| crystal | case | method | remark | result |
|---|---|---|---|---|
| GaN(0001) surface terminated by OH on three quarters of the top Ga and by H2O on the remaining quarter | inhibitor layer of butanethiol (bound by BuSH + OH* → C4H9S* + H2O), 1.05 nm² periodic slab model | optB88-vdW//r2SCAN+rVV10 | r2SCAN+rVV10 missed its lab check on layers' densities and losses; the slab has a lower form; this layer may not form | incremental reaction energy per molecule from 0 to 1 molecules per nm² -0.33 eV |
| OH-terminated amorphous Al2O3 (7.2 OH nm⁻²) | reaction O-H* + SiPh(OMe)3 → O-SiPh(OMe)2* + MeOH (SiPh(OMe)3 = trimethoxy(phenyl)silane), surface cell area 2.22 nm², p = 10 Pa | transition-state theory on r2SCAN+rVV10 | this method missed its lab check on sticking probabilities; a higher saddle may lie on the way; an unconfirmed saddle; from a constrained structure, not a true saddle; one patch of a glass that a learned potential made; the saddle may be that of another motion; the slab has a lower form | log10 of the site-normalized net reaction rate in s⁻¹ at 150 °C, with competing channels neglected -1.4; log10 of the site-normalized net reaction rate in s⁻¹ at 250 °C, with competing channels neglected -0.7; log10 of the site-normalized net reaction rate in s⁻¹ at 350 °C, with competing channels neglected -1.3; log10 of the site-normalized net reaction rate in s⁻¹ at 450 °C, with competing channels neglected -1.8 |
| OH-terminated amorphous HfO2 (6.7 OH nm⁻²) | reaction O-H* + Hf(NMe2)4 → O-Hf(NMe2)3* + HNMe2 (Hf(NMe2)4 = tetrakis(dimethylamido)hafnium) at a full inhibitor layer of p-toluidine (bound by toluidine + OH* → C7H8N* + H2O; 4.2 per nm²), less one molecule per cell,, surface cell area 1.19 nm², p = 10 Pa | transition-state theory on ωB97M-V//r2SCAN+rVV10 | not checked against measurements; from a constrained structure, not a true saddle; one patch of a glass that a learned potential made; with estimated vibrations | log10 of the site-normalized net reaction rate in s⁻¹ at 150 °C, with competing channels neglected -25.4; log10 of the site-normalized net reaction rate in s⁻¹ at 250 °C, with competing channels neglected -21.6; log10 of the site-normalized net reaction rate in s⁻¹ at 350 °C, with competing channels neglected -18.9 |
| clean (111) facet of Cu | reaction Ru(acac)2(CO)2 → Ru(acac)(CO)2* + acac* (Ru(acac)2(CO)2 = bis(acetylacetonato)dicarbonylruthenium) at a full inhibitor layer of butanethiol (bound by BuSH → C4H9S* + ½ H2; 6.1 per nm²), 1.48 nm² periodic slab model | r2SCAN+rVV10 | not checked against measurements; a surface atom is drawn up, over an unknown barrier; from a constrained structure, not a true saddle; its electronic state is in doubt | transition-state level, with the zero of energy at the separated reactants 2.63 eV; ΔE‡ (from the adsorbed state) 3.03 eV; increase in TS energy caused by the inhibitor, relative to the uninhibited surface, each at its best site 4.35 eV |
| bare Ru(0001) | reaction [C5H14NSi]* + TiBr4 → Br* + [C5H14NSi]TiBr3* at a full inhibitor layer of (dimethylamino)trimethylsilane (bound by SiMe3(NMe2) → SiC5H14N* + ½ H2; 1.9 per nm²), 1.57 nm² cell, gas at 10 Pa | transition-state theory on rev-vdW-DF2//r2SCAN+rVV10 | not checked against measurements; from a constrained structure, not a true saddle; the adsorbed precursor is ionized, so this holds only at about one per cell; the product can fall back, so it assumes a further step that takes 1 s; the rate leaves out the wait in a deeper state, so may be far too fast; the top may be a constrained point on the way into the layer; with estimated vibrations | log10 of the site-normalized net reaction rate in s⁻¹ at 250 °C, with competing channels neglected -8.1; log10 of the site-normalized net reaction rate in s⁻¹ at 400 °C, with competing channels neglected -9.3; log10 of the site-normalized net reaction rate in s⁻¹ at 550 °C, with competing channels neglected -10.0 |
| pristine TiN(100) | bis(ethylcyclopentadienyl)ruthenium adsorbed on a full inhibitor layer of diethyl sulfide (bound by Et2S → C2H5S* + C2H5*; 2.2 per nm²), less one molecule per cell,, surface cell area 1.78 nm², p = 10 Pa | transition-state theory on rev-vdW-DF2//r2SCAN+rVV10 | not checked against measurements; with estimated vibrations | base-10 logarithm of the equilibrium fractional coverage of the intact adsorbate at 250 °C, without reactions -5.0 |
| distorted cubic TaN(100), bare | H2 adsorbed on a full inhibitor layer of acetic acid (bound by AcOH → C2H3O2* + ½ H2; 5.2 per nm²), 1.54 nm² periodic slab model | r2SCAN+rVV10 | this method missed its lab check on layers' densities and losses; the ideal slab's distortion is peculiar to this cell | molecular ΔE_ads (negative for binding) -0.07 eV |
| amorphous MoO3 with 4.1 OH per nm² (a model of molybdenum's native oxide), carrying the product of Mo(MeCp)(CO)2(NO) → Mo(MeCp)(CO)(NO)* + CO | reaction Mo(MeCp)(CO)(NO)* + H2 → MoH(MeCp)(CO)(NO)* + H* (with that H on an atom that held the fragment, with further changes of bonds), 1.46 nm² cell | optB88-vdW//r2SCAN+rVV10 | not checked against measurements; one patch of a glass that a learned potential made; other bonds change too; the precursor's own reaction is doubtful | ΔE_rxn (separated reactants → adsorbed products) -0.16 eV |
| OH-terminated amorphous SiO2 (4.1 OH nm⁻²) | reaction O-H* + Ru(tmm)(CO)3 → O-Ru(CO)3(tmm·H)* (Ru(tmm)(CO)3 = tricarbonyl(trimethylenemethane)ruthenium) at a full inhibitor layer of (dimethylamino)dimethyl(3,3,3-trifluoropropyl)silane (bound by SiMe2(C2H4CF3)(NMe2) + H* → SiC5H10F3* + C2H7N; 2.1 per nm²), 1.45 nm² periodic slab model | ωB97M-V//r2SCAN+rVV10 | not checked against measurements; one patch of a glass that a learned potential made; the slab has a lower form | ΔE_rxn (separated reactants → adsorbed products) -0.15 eV |
| bare Pt(111) | H2 adsorbed on a full inhibitor layer of butanethiol (bound by BuSH → C4H9S* + ½ H2; 5.4 per nm²), 1.67 nm² cell | transition-state theory on optB88-vdW//r2SCAN+rVV10 | r2SCAN+rVV10 missed its lab check on layers' densities and losses; the reference surface relaxed to a lower form | log10 of the rate constant for non-dissociative desorption in s⁻¹ at 150 °C 11.3; log10 of the rate constant for non-dissociative desorption in s⁻¹ at 250 °C 11.2; log10 of the rate constant for non-dissociative desorption in s⁻¹ at 350 °C 11.1; log10 of the rate constant for non-dissociative desorption in s⁻¹ at 450 °C 11.1 |
| amorphous WO3 with 4.1 OH per nm² (a model of tungsten's native oxide) | reaction O-H* + MoCl5 → O-MoCl4* + HCl at a full inhibitor layer of ethanol (bound by EtOH + OH* → C2H5O* + H2O; 3.4 per nm²), 1.46 nm² cell | rev-vdW-DF2//r2SCAN+rVV10 | not checked against measurements; a surface atom is drawn up, over an unknown barrier; one patch of a glass that a learned potential made | reaction energy between isolated reactants and isolated products -0.04 eV |
| 2×1 reconstruction of Si(100) with one OH and one H coadsorbed on each dimer and OH at the same end of every dimer in a row | reaction Si-H* + Ru(tmm)(CO)3 → Si-Ru(CO)3(tmm·H)* (Ru(tmm)(CO)3 = tricarbonyl(trimethylenemethane)ruthenium) at a full inhibitor layer of (dimethylamino)trimethylsilane (bound by SiMe3(NMe2) + H* → SiC3H9* + C2H7N; 3.4 per nm²), less one molecule per cell,, surface cell area 1.18 nm², p = 10 Pa | transition-state theory on HSE06-D3(BJ)//r2SCAN+rVV10 | not checked against measurements; with estimated vibrations | common logarithm of the forward reaction rate coefficient (per second, from the adsorbed state) at 250 °C -16.3 |